Crystal  Space group  Functional  Result
Co4 Pt1 Ti1  #216  r2SCAN  bare plasma frequency ω_pl 3.50 eV; root-mean-square Fermi velocity 2.32 ×10⁵ m/s; product of resistivity and mean free path 12.0 ×10⁻¹⁶ Ω m²; transport spin polarisation 40 %
Hf1 Ta5 W6  #71  r2SCAN  bare plasma frequency ω_pl 6.75 eV; root-mean-square Fermi velocity 5.86 ×10⁵ m/s; product of resistivity and mean free path 6.94 ×10⁻¹⁶ Ω m²; smallest principal plasma frequency 6.27 eV; Drude plasma energy (maximum over directions) 7.54 eV; ρλ along the most favorable axis 5.65 ×10⁻¹⁶ Ω m²
La2Cu3Au2  C2/m  r2SCAN  bare plasma frequency ω_pl 3.73 eV; root-mean-square Fermi velocity 4.70 ×10⁵ m/s; product of resistivity and mean free path 17.8 ×10⁻¹⁶ Ω m²; smallest principal plasma frequency 3.24 eV; Drude plasma energy (maximum over directions) 3.98 eV; ρλ along the most favorable axis 15.6 ×10⁻¹⁶ Ω m²
α-Ce2S3  #62  r2SCAN  bare plasma frequency ω_pl 0.49 eV; root-mean-square Fermi velocity 1.13 ×10⁵ m/s; product of resistivity and mean free path 392 ×10⁻¹⁶ Ω m²; smallest principal plasma frequency 0.45 eV; Drude plasma energy (maximum over directions) 0.52 eV; ρλ along the most favorable axis 287 ×10⁻¹⁶ Ω m²